Calculated properties

At the HSE level, ordered In<sub>0.75</sub>Al<sub>0.25</sub>P<sub>0.25</sub>As<sub>0.75</sub> (R3m) (ε_[1-100] = +1.5%, uniaxial) shows a lowest optical phonon frequency at Γ (imaginary shown as negative) of 39.84 cm⁻¹.

At the PET-OMat-S (machine-learned potential) level, NiRhF<sub>6</sub> (R-3) ((0001) in-plane biaxial strain of +1.2%) shows a lowest optical phonon frequency at Γ (imaginary shown as negative) of 124.1 cm⁻¹.

At the GGA-PBEsol level, CaHfSb (P4/nmm) shows a lowest optical phonon frequency at Γ (imaginary shown as negative) of 90.52 cm⁻¹, an ab-plane electron-phonon resistivity at 300 K of 16.61 uOhm cm, a ρ<sub>c</sub> (phonon-limited, 300 K) of 189.7 uOhm cm, an electron-phonon coupling constant λ of 0.176 and an electron MFP at 300 K of 16.33 nm.

At the HSE level, RaCd2Sb2 (P-3m1) shows a lowest optical phonon frequency at Γ (imaginary shown as negative) of 40.97 cm⁻¹.

According to N12, HfZrSi (P4/nmm) (on the lattice of HfTiSi) has a lowest optical phonon frequency at Γ (imaginary shown as negative) of 111.7 cm⁻¹.

According to GGA-PBEsol, ZrAgGa (P-6m2) has a lowest optical phonon frequency at Γ (imaginary shown as negative) of 89.51 cm⁻¹.

According to SevenNet-0 (machine-learned potential), ordered Mg<sub>0.8</sub>Hg<sub>0.2</sub>O (I4/m) has a lowest optical phonon frequency at Γ (imaginary shown as negative) of 103.8 cm⁻¹.

According to HSE, La<sub>5</sub>Ag (P4/mmm) ((110) in-plane biaxial strain of +1%) has a lowest optical phonon frequency at Γ (imaginary shown as negative) of 40.47 cm⁻¹.